- GeBr2 (Fdd2): r2SCAN+rVV10 magnetic moment 0.0 μB per atom
- WCoSr2O6 (P2_1/c, No. 14): r2SCAN+U magnetic moment 0.0 μB per atom